Formula & Case & Theory & Remark & Result \\
\hline
α-cristobalite SiO$_{2}$(101) surface with 4.9 single silanols/nm² & etch step (*O)2(*S)SiF + HF(g) + HF(g) → (*O)2SiF2 + *SH + HF(g) (HF breaking the Si-S back bond, with a second HF as the proton's relay; S in place of one of the site's O neighbours), 1.63 nm² cell & RPBE//r2SCAN+rVV10 & not checked against measurements & co-adsorption energy of both molecules before reaction (negative if bound) -0.66 eV; reaction energy (from the separated reactants to the separated products) 0.62 eV; reaction energy (from the separated reactants to the adsorbed products, before desorption) 0.63 eV; desorption energy of the gaseous product -0.01 eV \\
Si(110), with one H on each top Si atom & etch step (*Si)SiF3 + HF(g) + NH3(g) → *SiH + NH3(g) + SiF4(g) (HF breaking the last Si-Si back bond, with NH3 as the proton's relay; once the site has reacted with 2 HF), 1.25 nm² cell & HSE06-D3(BJ)//r2SCAN+rVV10 with a ωB97M-V cluster correction & not checked against measurements & co-adsorption energy of both molecules before reaction (negative if bound) -0.83 eV \\
fluorinated α-Al2O3(0001), with 15.3 bridging F per nm² & etch step *AlF3 + *O + HF(g) + HF(g) → *AlF3-F + *O-H + HF(g) (HF splitting its H-F bond over AlF3 and O, with a second HF as the proton's relay), 1.37 nm² cell & r2SCAN+rVV10 & not checked against measurements & co-adsorption energy of both molecules before reaction (negative if bound) -0.58 eV \\
Si$_{0.5}$Ge$_{0.5}$(100)-2×1 with one H saturating the dangling bond of each dimer atom & etch step (*Ge)(*GeH)(*Si)SiF + HF(g) + H2O(g) → (*Ge)(*GeH)SiF2 + *SiH + H2O(g) (HF breaking the Si-Si back bond, with H2O as the proton's relay), at the Si that starts bonded to F at 1.61, Si at 2.36, Ge at 2.40 and Ge at 2.46 Å, whose 2.36 Å bond breaks, 1.22 nm² cell & rev-vdW-DF2//r2SCAN+rVV10 & not checked against measurements; one random arrangement of the alloy & co-adsorption energy of both molecules before reaction (negative if bound) -0.88 eV; reaction energy (from the separated reactants to the separated products) -0.84 eV; reaction energy (from the separated reactants to the adsorbed products, before desorption) -1.15 eV; desorption energy of the gaseous product 0.31 eV \\
β-Si$_{3}$N$_{4}$(10$\bar{1}$0) with a mixed termination of 4.5 NH$_{2}$ nm⁻² and 4.5 NH nm⁻² & etch step (*N)3Si(NH2) + HF(g) + HF(g) → (*N)2SiF(NH2) + *NH + HF(g) (HF breaking the Si-N back bond, with a second HF as the proton's relay), 1.32 nm² cell & HSE06-D3(BJ)//r2SCAN+rVV10 & not checked against measurements; a lower adsorbed state, with the proton already passed, may exist; a proton is already shared or passed in the adsorbed state & co-adsorption energy of both molecules before reaction (negative if bound) -1.84 eV \\
H-covered Ge(110) with one adatom bound to each topmost Ge & etch step (*Ge)(*GeH)2GeF + HF(g) + HF(g) → (*Ge)(*GeH)GeF2 + *GeH2 + HF(g) (HF breaking the Ge-Ge chain bond, with a second HF as the proton's relay), 1.36 nm² cell & rev-vdW-DF2//r2SCAN+rVV10 & not checked against measurements & co-adsorption energy of both molecules before reaction (negative if bound) -0.84 eV; reaction energy (from the separated reactants to the separated products) 0.54 eV; reaction energy (from the separated reactants to the adsorbed products, before desorption) 0.17 eV; desorption energy of the gaseous product 0.36 eV \\
fluorinated (111) surface of cubic bixbyite In$_{2}$O$_{3}$, 10.1 F atoms/nm² & etch step *InF4 + *O + HF(g) + HF(g) → *InF4-F + *O-H + HF(g) (HF splitting its H-F bond over InF4 and O, with a second HF as the proton's relay), 1.78 nm² cell & RPBE//r2SCAN+rVV10 & not checked against measurements; other bonds change too; the surface has many forms, and lower ones may exist & co-adsorption energy of both molecules before reaction (negative if bound) -0.62 eV \\
amorphous InGaZnO$_{4}$ surface with an OH density of 6.9 nm⁻² & etch step *Ga + *OH + HF(g) + NH3(g) → *Ga-F + H2O(g) + NH3(g) (HF turning OH into H2O, with NH3 as the proton's relay, with its F going to Ga), 1.16 nm² cell & r2SCAN+rVV10 & not checked against measurements; one patch of a glass that a learned potential made; the surface is metastable, as it has a lower form & co-adsorption energy of both molecules before reaction (negative if bound) -1.59 eV; reaction energy (from the separated reactants to the separated products) -0.34 eV; reaction energy (from the separated reactants to the separated products, at the best site found) -0.39 eV \\
aminated monoclinic HfO$_{2}$(001) surface carrying 3.8 μ-NH$_{2}$ and 3.8 μ-OH groups per nm² & etch step *Hf + *NH2 + HCl(g) + H2O(g) → *Hf-Cl + H2O(g) + NH3(g) (HCl turning NH2 into NH3, with H2O as the proton's relay), 1.06 nm² cell & HSE06-D3(BJ)//r2SCAN+rVV10 & not checked against measurements; the surface is metastable, as it has a lower form & co-adsorption energy of both molecules before reaction (negative if bound) -1.12 eV; reaction energy (from the separated reactants to the separated products) -0.29 eV; reaction energy (from the separated reactants to the separated products, at the best site found) -0.63 eV; reaction energy (from the separated reactants to the adsorbed products, before desorption) -1.84 eV \\